First-principles data

## low-density amorphous structure of InGaZnO₄ at 4.75 grams per cubic centimetre, O atom (bonded to 2 Ga and 1 Zn; 2.78 Å from the defect) at interstitial H (charge -1; as H on metal; nearest metals Ga at 1.6 Å, Zn at 2.1 Å, Ga at 3.2 Å, Zn at 3.4 Å and In at 3.7 Å)
LAK on r2SCAN geometries results
remark: such values missed their lab check; a learned potential made the glass; usually not the lowest form at this charge
quadrupole coupling C_Q of ¹⁷O: 4.25 MHz

## m-HfO₂, interstitial Co atom (Coᵢ), charge +3, spin 1, about Ci symmetry, nucleus: O with 3 Hf at 2.07 to 2.08 Å, 3.64 Å from the atom with the most spin, mean of 2 alike
PBEsol on HSE06 geometries results
remark: another electronic state than HSE06's
isotropic ¹⁷O hyperfine coupling a: -0.85 MHz
axial ¹⁷O hyperfine coupling b (A∥ = a + 2b): -1.47 MHz
quadrupole coupling eQVzz/h of ¹⁷O: -0.55 MHz
net spin on the atom (in its Voronoi cell): 0.015 electrons

## reaction NH₂* + O* → NH* + OH* on the Co/Si-terminated CoSi(100) surface
optB88-vdW//rev-vdW-DF2 results
remark: the same calculation in rev-vdW-DF2 missed its lab check
activation barrier from the separately adsorbed reactants: 1.19 eV

## monoclinic As₂Se₃, interstitial Ru atom (Ruᵢ)
HSE results
remark: a lower state may be missing; less sure for a partly filled d or f shell; this method missed its lab check
transition level above valence band (0/-2): 1.43 eV
transition level below conduction band (0/-2): 0.63 eV